DFT results

LaSc3Al8 [Cm], neutral La-on-Sc antisite (next to 12 Al and 4 Sc), 36-atom cell, from the pure elements by HSE06 (remark: doubtful: it includes the strain energy of another functional's geometry) -> defect formation enthalpy ΔHf 0.4 eV
hafnium vanadium gallium nitride HfV₃Ga₂N₂ [P3m1], neutral vanadium-on-Hf antisite defect, 32 atoms per supercell, pure elements as reference by r2SCAN -> defect formation enthalpy ΔHf 0.3 eV
Ag5In3 [P3m1], neutral Ag vacancy (site 2 of 5), 32-atom cell, Ag-rich by N12 (remark: doubtful: it includes the strain energy of another functional's geometry) -> defect formation enthalpy ΔHf 0.9 eV
Sr-Mg-Pd compound SrMg₂Pd [Cmcm], neutral vacant Mg site, 32 atoms per supercell, pure elements as reference by BEEF-vdW (remark: doubtful: it includes the strain energy of another functional's geometry) -> defect formation enthalpy ΔHf 1.1 eV
Pt-Ag compound Pt₇Ag [Fm3̄m], neutral Pt-on-Ag antisite defect, silver-rich, 32 atoms/cell by PBEsol -> defect formation enthalpy ΔHf 0.3 eV
V₅B₂Ge [I4/mcm], neutral native B interstitial, 32 atoms per supercell, pure elements as reference by PBEsol -> defect formation enthalpy ΔHf 1.4 eV
hafnium titanium molybdenum carbide HfTi₃Mo₄C₈ [P2/m], neutral Hf-on-Ti antisite defect (site 2 of 2), 32 atoms per supercell, pure elements as reference by HSE06 (remark: doubtful: it includes the strain energy of another functional's geometry) -> defect formation enthalpy ΔHf 0.2 eV
V₂Sn₂S₃Se₅, neutral vacant S site (site 2 of 3) in a sheet, 36 atoms per supercell, pure elements as reference by r2SCAN -> defect formation enthalpy ΔHf -0.6 eV